DFT results

Task: estimate the MACE-MPA-0 (machine-learned potential) result for SnGe3Si6 [Imm2] (+0.75% shear strain between [001] and [010]).
Answer: strain energy E_s 0.151 meV/atom and shear stress τ 0.289 GPa

Q: What does PBEsol+DMFT give for FeIr2Al4 [P4/mmm]?
A: The largest local d moment surviving at long times in the paramagnet is 0.211 μ_B, the maximum equal-time d-shell moment is 1.609 μ_B and the mass enhancement m*/m is 1.190.